Computed values

Al (I4/mmm), Pb substituting for Al, 1 in 36 / SCAN (remark: doubtful: it includes the strain energy of another functional's geometry) / substitution energy E_sub 1.27 eV
trigonal HfZr4NbN6 (P3m1), substitutional selenium impurity at the nitrogen site (site 6 of 6), 1 in every 18 substituted / r²SCAN+SOC / substitution energy E_sub 3.28 eV
rhombohedral perovskite BiAlO3, substitutional zirconium impurity at the aluminum site, 1 in every 8 substituted / LDA (remark: doubtful: it includes the strain energy of another functional's geometry) / substitution energy E_sub 0.99 eV
monoclinic BaSr2CaSe4 (P2/m), substitutional antimony impurity at the selenium site (next to 2 Ba, 1 Ca and 3 Sr), 1 in every 16 substituted / LDA (remark: doubtful: it includes the strain energy of another functional's geometry) / substitution energy E_sub 3.57 eV
monoclinic Y4SnPTe2 (P2/m), substitutional sulfur impurity at the tellurium site (site 1 of 2), 1 in every 8 substituted / HSE06 / substitution energy E_sub -0.36 eV
tetragonal Y2AgZn3Ga4 (P-4m2), substitutional cadmium impurity at the zinc site (4-fold site), 1 in every 12 substituted / HSE06 / substitution energy E_sub 0.26 eV
rhombohedral In7Te10 (R32), substitutional nickel impurity at the indium site (site 1 of 3), 1 in every 14 substituted / HSE06 (remark: doubtful: it includes the strain energy of another functional's geometry) / substitution energy E_sub 1.54 eV
B2 CoFe (Pm-3m), substitutional silver impurity at the iron site, 1 in every 16 substituted / PET-OMat-S (machine-learned potential) / substitution energy E_sub 1.23 eV